Q: What does revPBE0 give for Li3RhO4 (space group Cmmm) (+2% biaxial strain in the (010) plane, other dimensions held)?
A: The highest zone-centre vibration of the computed cell is 705.2 cm⁻¹, the largest spin moment on one atom is 1.001 μB, the energy relative to the unstrained cell is 4.661 meV/atom and the mean in-plane stress, positive in tension is 3.968 GPa.

Task: estimate the PET-MAD-S 1.6 (machine-learned potential) result for monoclinic Hg3STe2 (space group C2).
Answer: highest zone-centre vibration of the computed cell 321.8 cm⁻¹